Calculated properties

| crystal | symmetry | method | result |
|---|---|---|---|
| Au5Ca2Ga4 | Fmmm, #69 | r2SCAN meta-GGA | nearest-neighbour Au–Ga distance 2.54 Å; nearest-neighbour Ca–Ga distance 3.31 Å |
| K3Y2InSe6 | C2/m | r2SCAN+rVV10 | nearest-neighbour In–Se distance 2.81 Å; nearest-neighbour Y–Se distance 2.88 Å; nearest-neighbour K–Se distance 3.25 Å |
| H8N4RbY | C2/c, #15 | r2SCAN meta-GGA | nearest-neighbour N–H distance 1.02 Å; nearest-neighbour Y–N distance 2.36 Å; nearest-neighbour Rb–N distance 3.04 Å |
| AgAuGa | P-6m2, #187 | r2SCAN meta-GGA | nearest-neighbour Au–Ga distance 2.59 Å; Ag–Ag nearest-neighbor distance 2.95 Å |
| InTi5Zn6 | Immm, #71 | r2SCAN meta-GGA | nearest-neighbour Ti–Zn distance 2.72 Å; nearest-neighbour Zn–In distance 2.81 Å |
| La7Zn3 | C2/m, #12 | r2SCAN meta-GGA | nearest-neighbour La–Zn distance 3.09 Å |
| C16H11NO2 | P-1 | r2SCAN+rVV10 | nearest-neighbour H–N distance 1.02 Å; nearest-neighbour C–H distance 1.08 Å; nearest-neighbour C–O distance 1.22 Å; nearest-neighbour C–N distance 1.34 Å; C–C nearest-neighbor distance 1.38 Å |
| EuPdF6 | R-3 | r2SCAN meta-GGA | nearest-neighbour Pd–F distance 2.00 Å; nearest-neighbour Eu–F distance 2.27 Å |
| AsBa4 | Fdd2, #43 | r2SCAN+rVV10 | nearest-neighbour Ba–As distance 3.19 Å |
| C16H18Cl2N4 | P-1, #2 | r2SCAN+rVV10 | nearest-neighbour C–H distance 1.08 Å; nearest-neighbour C–N distance 1.32 Å; C–C nearest-neighbor distance 1.39 Å; nearest-neighbour C–Cl distance 1.74 Å |
| CMgSc2Ti | P4/mmm, #123 | r2SCAN meta-GGA | nearest-neighbour Ti–C distance 2.13 Å; nearest-neighbour Sc–C distance 2.30 Å; nearest-neighbour Sc–Mg distance 3.14 Å |
| MgSn3Sr | I-4m2, #119 | r2SCAN meta-GGA | nearest-neighbour Mg–Sn distance 3.03 Å; Sn–Sn nearest-neighbor distance 3.03 Å; nearest-neighbour Sr–Sn distance 3.60 Å |
| LiPaSe3Tl | P21/m, #11 | r2SCAN+rVV10 | nearest-neighbour Li–Se distance 2.54 Å; nearest-neighbour Pa–Se distance 2.78 Å; nearest-neighbour Tl–Se distance 3.35 Å |
| CS2Y6 | C2/m, #12 | r2SCAN+rVV10 | nearest-neighbour Y–C distance 2.47 Å; nearest-neighbour Y–S distance 2.70 Å |
| NbZn6Zr | P4/mmm, #123 | r2SCAN meta-GGA | nearest-neighbour Nb–Zn distance 2.76 Å; Zn–Zn nearest-neighbor distance 2.76 Å; nearest-neighbour Zr–Zn distance 2.81 Å |
| PSU2 | R-3m, #166 | r2SCAN meta-GGA | nearest-neighbour U–P distance 2.82 Å; nearest-neighbour U–S distance 2.83 Å |
| CoDySn | Pnma, #62 | r2SCAN meta-GGA | nearest-neighbour Co–Sn distance 2.64 Å; nearest-neighbour Dy–Co distance 2.95 Å |
| La2ZrIrP2O2 | P-4m2 | r2SCAN meta-GGA | nearest-neighbour La–O distance 2.38 Å; nearest-neighbour Ir–P distance 2.54 Å; nearest-neighbour Zr–P distance 2.54 Å |
| La5MgY4 | P4/mmm, #123 | r2SCAN meta-GGA | nearest-neighbour La–Mg distance 3.45 Å; nearest-neighbour La–Y distance 3.65 Å |
| Al12La2Ni7 | P-6, #174 | r2SCAN meta-GGA | nearest-neighbour Ni–Al distance 2.36 Å; nearest-neighbour La–Al distance 3.12 Å; nearest-neighbour La–Ni distance 3.14 Å |
| Cr2PdPt9 | P4/mmm, #123 | r2SCAN meta-GGA | nearest-neighbour Cr–Pt distance 2.72 Å; Pt–Pt nearest-neighbor distance 2.75 Å; nearest-neighbour Pd–Pt distance 2.76 Å |
| O6Pa2Pu | P-3m1, #164 | r2SCAN meta-GGA | nearest-neighbour Pa–O distance 2.18 Å; nearest-neighbour Pu–O distance 2.42 Å |
| Y3ScPt12 | P4/mmm | r2SCAN meta-GGA | Pt–Pt nearest-neighbor distance 2.80 Å; nearest-neighbour Sc–Pt distance 2.80 Å; nearest-neighbour Y–Pt distance 2.88 Å |
| Pd2RhS2 | Ibam, #72 | r2SCAN meta-GGA | nearest-neighbour Pd–S distance 2.32 Å; nearest-neighbour Rh–S distance 2.34 Å |
| NaPuAs2O7 | P1 | r2SCAN meta-GGA | nearest-neighbour As–O distance 1.67 Å; nearest-neighbour Pu–O distance 1.81 Å; nearest-neighbour Na–O distance 2.28 Å |
| RbCdPuTe3 | Cmcm | r2SCAN+rVV10 | nearest-neighbour Cd–Te distance 2.79 Å; nearest-neighbour Pu–Te distance 3.16 Å; nearest-neighbour Rb–Te distance 3.65 Å |
| Au2Bi3 | C2/c, #15 | r2SCAN+rVV10 | nearest-neighbour Au–Bi distance 2.82 Å |
| AuBr2Cs4I | P2/m, #10 | r2SCAN+rVV10 | nearest-neighbour Cs–Br distance 3.58 Å; nearest-neighbour Cs–Au distance 3.66 Å; nearest-neighbour Cs–I distance 3.75 Å |
| PbSn3S6 | P21/m | r2SCAN+rVV10 | nearest-neighbour Sn–S distance 2.53 Å; nearest-neighbour Pb–S distance 2.73 Å |
| AgCl6MnTl | P312, #149 | r2SCAN+U+rVV10 | nearest-neighbour Mn–Cl distance 2.54 Å; nearest-neighbour Tl–Cl distance 2.64 Å; nearest-neighbour Ag–Cl distance 2.66 Å |
| AlCuIrNi | F-43m, #216 | r2SCAN meta-GGA | nearest-neighbour Ir–Cu distance 2.52 Å; nearest-neighbour Ni–Al distance 2.52 Å; nearest-neighbour Ni–Cu distance 2.52 Å |
| CClN2Pm | P21/m, #11 | r2SCAN meta-GGA | nearest-neighbour C–N distance 1.21 Å; nearest-neighbour Pm–N distance 2.49 Å; nearest-neighbour Pm–Cl distance 2.95 Å |